Calculated properties

Task: estimate the CCSD(T)//ωB97X-D3(BJ) result for the gas-phase dissociative ionization e⁻ + GaEt2 → GaEt + C2H5⁺ + 2 e⁻ (remark: not checked against measurements).
Answer: 0 K thermochemical threshold energy 9.32 eV

Task: estimate the r2SCAN meta-GGA result for the Σ11 (110) twist grain boundary in bcc Mo (remark: not checked against measurements).
Answer: work of separation of the interface 4.97 J/m2

Q: What does HSE06 (partly with r2SCAN force constants) + T-matrix and Boltzmann transport give for a Ge substitutional on Zn (Ge<sub>Zn</sub>) in wurtzite zinc(II) oxide (charge +2, no free-carrier scattering, 1e20 defects/cm³) (remark: the same calculation in r2SCAN missed its lab check on dopants that give free carriers; the defect's scattering is probably a little low; the longest shear waves are probably too slow)?
A: The mean phonon relaxation rate due to defect scattering at 0.5 THz is 0.010 ns⁻¹ and the mean phonon relaxation rate due to defect scattering at 1 THz is 0.19 ns⁻¹.

Q: What does r2SCAN+rVV10 give for a Si dangling bond (backed by two N and one O) near the interface of Si4O5N2 on Si(001) (4.1 Å into the amorphous Si4O5N2 from interface 1, total charge 0, reaction: Si-Cl + H2O → Si-OH + HCl) (remark: one path at one site in one model; an end point may not be fully relaxed; the path dips below its start; not checked against measurements)?
A: The E<sub>a</sub> (forward) is 0.72 eV and the reaction energy is -0.07 eV.

Task: estimate the r2SCAN on r2SCAN+rVV10 geometries result for one HF molecule in low-density amorphous SiO<sub>2</sub> network (at one cell's lowest site, centred 2.63 Å from the nearest atom of the undisturbed glass, closest contact H to O 1.71 Å) (remark: not checked against measurements; the glass is a bond-switching model).
Answer: E<sub>sol</sub> (vs. free gas, < 0 if bound) -0.36 eV

Q: What does transition-state theory on rev-vdW-DF2//r2SCAN+rVV10 give for the reaction C4H7O* + H2O → butanal + OH* at a full inhibitor layer of butanal (bound by butanal → C4H7O* + ½ H2; 3.8 per nm²) on clean Ru(0001) surface (1.57 nm² cell, gas at 10 Pa) (remark: r2SCAN+rVV10 missed its lab check on layers' densities and losses; includes a rearrangement of the surface)?
A: The Arrhenius activation energy of the reaction from the adsorbed state at 250 °C is 0.41 eV and the log10[k(250 °C)/s⁻¹] for the adsorbed precursor state reacting is 8.7.

Task: estimate the rev-vdW-DF2 result for the transition state for diffusion of B into the Al-terminated RuAl(100) surface (1.4 B atoms/nm², between its most stable site on the surface and that up to 2.15 Å deep).
Answer: largest host-lattice atomic displacement u<sub>max</sub> 0.84 Å and host deformation energy 2.63 eV

Q: What does DFT-LDA give for C-substituted perovskite SrTiO<sub>3</sub> (1 C on Ti sites per 8 formula units) (stress-free, space group P1, pseudocubic axes a ≤ b ≤ c) (remark: not checked against measurements; the cell is polar, so this may be a frozen ferroelectric's response; omits the quantum motion that keeps real SrTiO3 non-polar; includes local shifts around the defects)?
A: The ionic polarisation using formal charges is 31.6 μC/cm².